With r2SCAN with spin–orbit coupling, we obtain for electrons in Au7P10I [P-31m] (remark: The undoped crystal's own electrons and holes change the coefficient by 10 μV/K or more up to 10¹⁸ per cm³ at 600 K and up to 10¹⁹ at 900 K, and the second set's often at heavier doping and lower temperature too. Those values hang on the gap, and on giving electrons and holes the same relaxation time. r2SCAN usually makes a gap too narrow. HSE06 gives these bands a gap of 0.83 eV) a Seebeck coefficient at 300 K and a carrier concentration of 1e+18 cm⁻³ of -397 μV/K, a Seebeck coefficient at 300 K and a carrier concentration of 1e+19 cm⁻³ of -204 μV/K and a Seebeck coefficient at 300 K and a carrier concentration of 1e+20 cm⁻³ of -56 μV/K.
Calculations on mobile electrons in CdHg₂MgSe₄ [#121] with HSE06 with spin–orbit coupling yield a Seebeck coefficient at 300 K and a carrier concentration of 1e+18 cm⁻³ of -204 μV/K and a Seebeck coefficient at 300 K and a carrier concentration of 1e+19 cm⁻³ of -68 μV/K.
With HSE06 with spin–orbit coupling, we obtain for mobile electrons in ZnTiS₃O₁₂ [#161] a Seebeck coefficient at 300 K and a carrier concentration of 1e+18 cm⁻³ of -728 μV/K, a Seebeck coefficient at 300 K and a carrier concentration of 1e+19 cm⁻³ of -530 μV/K, a Seebeck coefficient at 300 K and a carrier concentration of 1e+20 cm⁻³ of -331 μV/K and a Seebeck coefficient at 300 K and a carrier concentration of 1e+21 cm⁻³ of -133 μV/K.
With r2SCAN with spin–orbit coupling, we obtain for holes in Ag2Al2SeS3 [C2] a Seebeck coefficient at 300 K and a carrier concentration of 1e+18 cm⁻³ of 706 μV/K, a Seebeck coefficient at 300 K and a carrier concentration of 1e+19 cm⁻³ of 508 μV/K, a Seebeck coefficient at 300 K and a carrier concentration of 1e+20 cm⁻³ of 316 μV/K and a Seebeck coefficient at 300 K and a carrier concentration of 1e+21 cm⁻³ of 146 μV/K.
Calculations on mobile electrons in bismuth tungstate [#136] with r2SCAN with spin–orbit coupling yield a Seebeck coefficient at 300 K and a carrier concentration of 1e+18 cm⁻³ of -485 μV/K, a Seebeck coefficient at 300 K and a carrier concentration of 1e+19 cm⁻³ of -290 μV/K, a Seebeck coefficient at 300 K and a carrier concentration of 1e+20 cm⁻³ of -118 μV/K and a Seebeck coefficient at 300 K and a carrier concentration of 1e+21 cm⁻³ of -34 μV/K.
With r2SCAN with spin–orbit coupling, we obtain for holes in ordered Mg₀.₅Hg₀.₅Te [#122] a Seebeck coefficient at 300 K and a carrier concentration of 1e+18 cm⁻³ of 494 μV/K, a Seebeck coefficient at 300 K and a carrier concentration of 1e+19 cm⁻³ of 299 μV/K, a Seebeck coefficient at 300 K and a carrier concentration of 1e+20 cm⁻³ of 126 μV/K and a Seebeck coefficient at 300 K and a carrier concentration of 1e+21 cm⁻³ of 37 μV/K.
With HSE06 with spin–orbit coupling, we obtain for mobile electrons in YBa₂O₃F [#129] a Seebeck coefficient at 300 K and a carrier concentration of 1e+18 cm⁻³ of -470 μV/K, a Seebeck coefficient at 300 K and a carrier concentration of 1e+19 cm⁻³ of -275 μV/K, a Seebeck coefficient at 300 K and a carrier concentration of 1e+20 cm⁻³ of -99 μV/K and a Seebeck coefficient at 300 K and a carrier concentration of 1e+21 cm⁻³ of -21 μV/K.
With HSE06 with spin–orbit coupling, we obtain for holes in VHgO₃ [#2] a Seebeck coefficient at 300 K and a carrier concentration of 1e+18 cm⁻³ of 595 μV/K, a Seebeck coefficient at 300 K and a carrier concentration of 1e+19 cm⁻³ of 397 μV/K, a Seebeck coefficient at 300 K and a carrier concentration of 1e+20 cm⁻³ of 200 μV/K and a Seebeck coefficient at 300 K and a carrier concentration of 1e+21 cm⁻³ of 39 μV/K.
Calculations on holes in InBi₃Ag₄S₈ [#166] with r2SCAN with spin–orbit coupling (remark: The undoped crystal's own electrons and holes change the coefficient by 10 μV/K or more up to 10²⁰ per cm³ at 300 K, up to 10²¹ at 600 K and up to 10²¹ at 900 K, and the second set's often at heavier doping and lower temperature too. Those values hang on the overlap, and on giving electrons and holes the same relaxation time. r2SCAN can close a real gap. HSE06 gives these bands a gap of 0.06 eV) yield a Seebeck coefficient at 300 K and a carrier concentration of 1e+18 cm⁻³ of 42 μV/K, a Seebeck coefficient at 300 K and a carrier concentration of 1e+19 cm⁻³ of 44 μV/K, a Seebeck coefficient at 300 K and a carrier concentration of 1e+20 cm⁻³ of 56 μV/K and a Seebeck coefficient at 300 K and a carrier concentration of 1e+21 cm⁻³ of 70 μV/K.
Calculations on holes in potassium yttrium pentafluoride [#62] with r2SCAN with spin–orbit coupling (remark: The holes are so heavy that they may hop rather than move in bands, which the calculation assumes) yield a Seebeck coefficient at 300 K and a carrier concentration of 1e+18 cm⁻³ of 786 μV/K, a Seebeck coefficient at 300 K and a carrier concentration of 1e+19 cm⁻³ of 588 μV/K, a Seebeck coefficient at 300 K and a carrier concentration of 1e+20 cm⁻³ of 389 μV/K and a Seebeck coefficient at 300 K and a carrier concentration of 1e+21 cm⁻³ of 188 μV/K.
With HSE06 with spin–orbit coupling, we obtain for electrons in Na2PtH4 [I4/mmm] a Seebeck coefficient at 300 K and a carrier concentration of 1e+18 cm⁻³ of -417 μV/K, a Seebeck coefficient at 300 K and a carrier concentration of 1e+19 cm⁻³ of -225 μV/K and a Seebeck coefficient at 300 K and a carrier concentration of 1e+20 cm⁻³ of -74 μV/K.
Calculations on holes in Ca2Zr3O8 [C2/m] with r2SCAN with spin–orbit coupling yield a Seebeck coefficient at 300 K and a carrier concentration of 1e+18 cm⁻³ of 742 μV/K, a Seebeck coefficient at 300 K and a carrier concentration of 1e+19 cm⁻³ of 544 μV/K, a Seebeck coefficient at 300 K and a carrier concentration of 1e+20 cm⁻³ of 347 μV/K and a Seebeck coefficient at 300 K and a carrier concentration of 1e+21 cm⁻³ of 158 μV/K.
With r2SCAN with spin–orbit coupling, we obtain for holes in Ba₂OI₂ [#72] a Seebeck coefficient at 300 K and a carrier concentration of 1e+18 cm⁻³ of 549 μV/K, a Seebeck coefficient at 300 K and a carrier concentration of 1e+19 cm⁻³ of 355 μV/K, a Seebeck coefficient at 300 K and a carrier concentration of 1e+20 cm⁻³ of 186 μV/K and a Seebeck coefficient at 300 K and a carrier concentration of 1e+21 cm⁻³ of 81 μV/K.
With r2SCAN with spin–orbit coupling, we obtain for holes in strontium metavanadate [#21] (remark: The holes are so heavy that they may hop rather than move in bands, which the calculation assumes) a Seebeck coefficient at 300 K and a carrier concentration of 1e+18 cm⁻³ of 699 μV/K, a Seebeck coefficient at 300 K and a carrier concentration of 1e+19 cm⁻³ of 501 μV/K, a Seebeck coefficient at 300 K and a carrier concentration of 1e+20 cm⁻³ of 307 μV/K and a Seebeck coefficient at 300 K and a carrier concentration of 1e+21 cm⁻³ of 135 μV/K.
Calculations on holes in CdDy₂Ge₂ [#127] with r2SCAN with spin–orbit coupling (remark: The undoped crystal's own electrons and holes change the coefficient by 10 μV/K or more up to 10²¹ per cm³ at 300 K, up to 10²¹ at 600 K and up to 10²¹ at 900 K, and the second set's often at heavier doping and lower temperature too. Those values hang on the overlap, and on giving electrons and holes the same relaxation time. r2SCAN can close a real gap. In the DFT code and without spin-orbit coupling, HSE06 gives these bands no gap) yield a Seebeck coefficient at 300 K and a carrier concentration of 1e+18 cm⁻³ of 0 μV/K, a Seebeck coefficient at 300 K and a carrier concentration of 1e+19 cm⁻³ of 0 μV/K, a Seebeck coefficient at 300 K and a carrier concentration of 1e+20 cm⁻³ of 0 μV/K and a Seebeck coefficient at 300 K and a carrier concentration of 1e+21 cm⁻³ of 0 μV/K.
With r2SCAN with spin–orbit coupling, we obtain for mobile electrons in Ti₄Pd₃CaO₁₂ [#204] (remark: The undoped crystal's own electrons and holes change the coefficient by 10 μV/K or more up to 10¹⁸ per cm³ at 600 K and up to 10¹⁹ at 900 K, and the second set's often at heavier doping and lower temperature too. Those values hang on the gap, and on giving electrons and holes the same relaxation time. r2SCAN usually makes a gap too narrow. HSE06 gives these bands a gap of 2.12 eV) a Seebeck coefficient at 300 K and a carrier concentration of 1e+18 cm⁻³ of -664 μV/K, a Seebeck coefficient at 300 K and a carrier concentration of 1e+19 cm⁻³ of -467 μV/K, a Seebeck coefficient at 300 K and a carrier concentration of 1e+20 cm⁻³ of -277 μV/K and a Seebeck coefficient at 300 K and a carrier concentration of 1e+21 cm⁻³ of -122 μV/K.
With r2SCAN with spin–orbit coupling, we obtain for holes in digallium pentatelluride [#87] (remark: The undoped crystal's own electrons and holes change the coefficient by 10 μV/K or more up to 10¹⁸ per cm³ at 900 K, and the second set's often at heavier doping and lower temperature too. Those values hang on the gap, and on giving electrons and holes the same relaxation time. r2SCAN usually makes a gap too narrow. HSE06 gives these bands a gap of 1.44 eV) a Seebeck coefficient at 300 K and a carrier concentration of 1e+18 cm⁻³ of 631 μV/K, a Seebeck coefficient at 300 K and a carrier concentration of 1e+19 cm⁻³ of 433 μV/K, a Seebeck coefficient at 300 K and a carrier concentration of 1e+20 cm⁻³ of 236 μV/K and a Seebeck coefficient at 300 K and a carrier concentration of 1e+21 cm⁻³ of 57 μV/K.
Calculations on mobile electrons in MgBa₂C₆O₆N₆ [#148] with HSE06 with spin–orbit coupling yield a Seebeck coefficient at 300 K and a carrier concentration of 1e+18 cm⁻³ of -647 μV/K, a Seebeck coefficient at 300 K and a carrier concentration of 1e+19 cm⁻³ of -449 μV/K, a Seebeck coefficient at 300 K and a carrier concentration of 1e+20 cm⁻³ of -255 μV/K and a Seebeck coefficient at 300 K and a carrier concentration of 1e+21 cm⁻³ of -92 μV/K.
Calculations on holes in Lu2ZrO5 [Cmcm] with r2SCAN with spin–orbit coupling yield a Seebeck coefficient at 300 K and a carrier concentration of 1e+18 cm⁻³ of 654 μV/K, a Seebeck coefficient at 300 K and a carrier concentration of 1e+19 cm⁻³ of 456 μV/K, a Seebeck coefficient at 300 K and a carrier concentration of 1e+20 cm⁻³ of 262 μV/K and a Seebeck coefficient at 300 K and a carrier concentration of 1e+21 cm⁻³ of 93 μV/K.
Calculations on electrons in AgGaSiO4 [I-4] with r2SCAN with spin–orbit coupling yield a Seebeck coefficient at 300 K and a carrier concentration of 1e+18 cm⁻³ of -376 μV/K, a Seebeck coefficient at 300 K and a carrier concentration of 1e+19 cm⁻³ of -188 μV/K and a Seebeck coefficient at 300 K and a carrier concentration of 1e+20 cm⁻³ of -56 μV/K.
Calculations on electrons in Ba5Bi2OSe [P4/mmm] with r2SCAN with spin–orbit coupling (remark: The undoped crystal's own electrons and holes change the coefficient by 10 μV/K or more up to 10¹⁸ per cm³ at 600 K and up to 10¹⁹ at 900 K, and the second set's often at heavier doping and lower temperature too. Those values, of which some even have their sign reversed, hang on the gap, and on giving electrons and holes the same relaxation time. r2SCAN usually makes a gap too narrow. HSE06 gives these bands a gap of 0.44 eV) yield a Seebeck coefficient at 300 K and a carrier concentration of 1e+18 cm⁻³ of -325 μV/K, a Seebeck coefficient at 300 K and a carrier concentration of 1e+19 cm⁻³ of -150 μV/K, a Seebeck coefficient at 300 K and a carrier concentration of 1e+20 cm⁻³ of -49 μV/K and a Seebeck coefficient at 300 K and a carrier concentration of 1e+21 cm⁻³ of -44 μV/K.
Calculations on holes in InTiSbO6 [P-31c] with HSE06 with spin–orbit coupling yield a Seebeck coefficient at 300 K and a carrier concentration of 1e+18 cm⁻³ of 784 μV/K, a Seebeck coefficient at 300 K and a carrier concentration of 1e+19 cm⁻³ of 585 μV/K, a Seebeck coefficient at 300 K and a carrier concentration of 1e+20 cm⁻³ of 388 μV/K and a Seebeck coefficient at 300 K and a carrier concentration of 1e+21 cm⁻³ of 200 μV/K.
Calculations on holes in SrBa₂O₃ [#71] with r2SCAN with spin–orbit coupling yield a Seebeck coefficient at 300 K and a carrier concentration of 1e+18 cm⁻³ of 690 μV/K, a Seebeck coefficient at 300 K and a carrier concentration of 1e+19 cm⁻³ of 492 μV/K, a Seebeck coefficient at 300 K and a carrier concentration of 1e+20 cm⁻³ of 299 μV/K and a Seebeck coefficient at 300 K and a carrier concentration of 1e+21 cm⁻³ of 119 μV/K.
With r2SCAN with spin–orbit coupling, we obtain for holes in monoclinic aluminum niobate (remark: The holes are so heavy that they may hop rather than move in bands, which the calculation assumes) a Seebeck coefficient at 300 K and a carrier concentration of 1e+18 cm⁻³ of 775 μV/K, a Seebeck coefficient at 300 K and a carrier concentration of 1e+19 cm⁻³ of 577 μV/K, a Seebeck coefficient at 300 K and a carrier concentration of 1e+20 cm⁻³ of 380 μV/K and a Seebeck coefficient at 300 K and a carrier concentration of 1e+21 cm⁻³ of 193 μV/K.
With r2SCAN with spin–orbit coupling, we obtain for holes in B3 beryllium telluride a Seebeck coefficient at 300 K and a carrier concentration of 1e+18 cm⁻³ of 438 μV/K, a Seebeck coefficient at 300 K and a carrier concentration of 1e+19 cm⁻³ of 245 μV/K, a Seebeck coefficient at 300 K and a carrier concentration of 1e+20 cm⁻³ of 90 μV/K and a Seebeck coefficient at 300 K and a carrier concentration of 1e+21 cm⁻³ of 28 μV/K.
With HSE06 with spin–orbit coupling, we obtain for holes in PdNa₂F₄ [#14] a Seebeck coefficient at 300 K and a carrier concentration of 1e+18 cm⁻³ of 737 μV/K, a Seebeck coefficient at 300 K and a carrier concentration of 1e+19 cm⁻³ of 539 μV/K, a Seebeck coefficient at 300 K and a carrier concentration of 1e+20 cm⁻³ of 341 μV/K and a Seebeck coefficient at 300 K and a carrier concentration of 1e+21 cm⁻³ of 144 μV/K.
With HSE06 with spin–orbit coupling, we obtain for holes in ScBaS₂F [#123] a Seebeck coefficient at 300 K and a carrier concentration of 1e+18 cm⁻³ of 448 μV/K, a Seebeck coefficient at 300 K and a carrier concentration of 1e+19 cm⁻³ of 255 μV/K, a Seebeck coefficient at 300 K and a carrier concentration of 1e+20 cm⁻³ of 98 μV/K and a Seebeck coefficient at 300 K and a carrier concentration of 1e+21 cm⁻³ of 40 μV/K.
Calculations on holes in AlCaB₃O₇ [#67] with HSE06 with spin–orbit coupling yield a Seebeck coefficient at 300 K and a carrier concentration of 1e+18 cm⁻³ of 753 μV/K, a Seebeck coefficient at 300 K and a carrier concentration of 1e+19 cm⁻³ of 554 μV/K, a Seebeck coefficient at 300 K and a carrier concentration of 1e+20 cm⁻³ of 356 μV/K and a Seebeck coefficient at 300 K and a carrier concentration of 1e+21 cm⁻³ of 158 μV/K.
Calculations on holes in LiB2N2H11 [P21/c] with HSE06 with spin–orbit coupling yield a Seebeck coefficient at 300 K and a carrier concentration of 1e+18 cm⁻³ of 735 μV/K, a Seebeck coefficient at 300 K and a carrier concentration of 1e+19 cm⁻³ of 536 μV/K, a Seebeck coefficient at 300 K and a carrier concentration of 1e+20 cm⁻³ of 340 μV/K and a Seebeck coefficient at 300 K and a carrier concentration of 1e+21 cm⁻³ of 160 μV/K.
With r2SCAN with spin–orbit coupling, we obtain for holes in AsSe₂ [#12] (remark: The undoped crystal's own electrons and holes change the coefficient by 10 μV/K or more up to 10¹⁹ per cm³ at 900 K, and the second set's often at heavier doping and lower temperature too. Those values hang on the gap, and on giving electrons and holes the same relaxation time. r2SCAN usually makes a gap too narrow. HSE06 gives these bands a gap of 1.06 eV) a Seebeck coefficient at 300 K and a carrier concentration of 1e+18 cm⁻³ of 487 μV/K, a Seebeck coefficient at 300 K and a carrier concentration of 1e+19 cm⁻³ of 289 μV/K, a Seebeck coefficient at 300 K and a carrier concentration of 1e+20 cm⁻³ of 101 μV/K and a Seebeck coefficient at 300 K and a carrier concentration of 1e+21 cm⁻³ of 36 μV/K.
With r2SCAN with spin–orbit coupling, we obtain for mobile electrons in CuCsS₄ [#19] a Seebeck coefficient at 300 K and a carrier concentration of 1e+18 cm⁻³ of -756 μV/K, a Seebeck coefficient at 300 K and a carrier concentration of 1e+19 cm⁻³ of -557 μV/K, a Seebeck coefficient at 300 K and a carrier concentration of 1e+20 cm⁻³ of -358 μV/K and a Seebeck coefficient at 300 K and a carrier concentration of 1e+21 cm⁻³ of -155 μV/K.
Calculations on electrons in MgZrO3 [R3c] with HSE06 with spin–orbit coupling yield a Seebeck coefficient at 300 K and a carrier concentration of 1e+18 cm⁻³ of -750 μV/K, a Seebeck coefficient at 300 K and a carrier concentration of 1e+19 cm⁻³ of -552 μV/K, a Seebeck coefficient at 300 K and a carrier concentration of 1e+20 cm⁻³ of -355 μV/K and a Seebeck coefficient at 300 K and a carrier concentration of 1e+21 cm⁻³ of -167 μV/K.